According to r²SCAN+rVV10, Pd(NO3)2 (space group P21/c) has a hole density of states mass of 8.6 m_e, an effective density of valence states at 300 K of 6.4e+20 per cm³ and a distance to the next valence band of 0.15 eV.
At the r²SCAN+rVV10 level, TlTaOCl4 (space group C2) shows a hole density of states mass of 1.0 m_e, an effective density of valence states at 300 K of 2.5e+19 per cm³ and a distance to the next valence band of 0.72 eV.
According to r²SCAN+rVV10, CaC8O4F4·4H2O (space group P21/m) has a hole density of states mass of 13 m_e, an effective density of valence states at 300 K of 1.2e+21 per cm³ and a distance to the next valence band of 0.00 eV.
According to r²SCAN+rVV10, Sm(HSeO3)(SeO3)·2H2O (space group P212121) has a hole density of states mass of 7.8 m_e, an effective density of valence states at 300 K of 5.5e+20 per cm³ and a distance to the next valence band of 0.00 eV.
According to r²SCAN+rVV10, TaOI2 (space group C2/m) has a hole density of states mass of 3.8 m_e, an effective density of valence states at 300 K of 1.8e+20 per cm³ and a distance to the next valence band of 0.26 eV.
At the r²SCAN+rVV10 level, Tl6Se2S (space group C2/m) shows a hole density of states mass of 0.74 m_e, an effective density of valence states at 300 K of 1.6e+19 per cm³ and a distance to the next valence band of 0.22 eV.
At the r²SCAN+rVV10 level, CAs2O5 (space group P1) shows a hole density of states mass of 6.1 m_e, an effective density of valence states at 300 K of 3.8e+20 per cm³ and a distance to the next valence band of 0.79 eV.
At the r²SCAN+rVV10 level, C14H14Cl2N4Pb (space group P2/c) shows a hole density of states mass of 6.4 m_e, an effective density of valence states at 300 K of 4.1e+20 per cm³ and a distance to the next valence band of 0.00 eV.
At the r²SCAN+rVV10 level, InSe (space group C2/m) shows a hole density of states mass of 1.8 m_e, an effective density of valence states at 300 K of 6.2e+19 per cm³ and a distance to the next valence band of 0.39 eV.
At the r²SCAN+rVV10 level, LiCrGeTe3 (space group P21/m) shows a hole density of states mass of 1.0 m_e, an effective density of valence states at 300 K of 2.6e+19 per cm³ and a distance to the next valence band of its spin of 0.11 eV.
According to r²SCAN+rVV10, ZrSeS (space group P21/m) has a hole density of states mass of 2.5 m_e, an effective density of valence states at 300 K of 9.9e+19 per cm³ and a distance to the next valence band of 0.00 eV.
At the r²SCAN+rVV10 level, C16H10CdN6S2 (space group P-1) shows a hole density of states mass of 13 m_e, an effective density of valence states at 300 K of 1.2e+21 per cm³ and a distance to the next valence band of 0.01 eV.
According to hybrid DFT (HSE06), Ca2FeAlPO3 (space group P4/nmm) has a hole density of states mass of 1.2 m_e and an effective density of valence states at 300 K of 3.1e+19 per cm³.
At the r²SCAN+rVV10 level, B2S2O9 (space group C2) shows a hole density of states mass of 5.5 m_e, an effective density of valence states at 300 K of 3.3e+20 per cm³ and a distance to the next valence band of 0.05 eV.
At the r²SCAN+rVV10 level, BiSbS3 (space group C2/m) shows a hole density of states mass of 0.98 m_e, an effective density of valence states at 300 K of 2.4e+19 per cm³ and a distance to the next valence band of 0.44 eV.
According to r²SCAN+rVV10, In2SBr (space group C2/m) has a hole density of states mass of 3.0 m_e, an effective density of valence states at 300 K of 1.3e+20 per cm³ and a distance to the next valence band of 0.90 eV.